DFT results

formula	symmetry	functional	remark	enthalpy of mixing ΔH_mix from the R32 end members ScAlO3 and InAlO3 [meV per atom]
ScInAl2O6	R3	r2SCAN	doubtful: it includes the strain energy of another functional's geometry	-0.852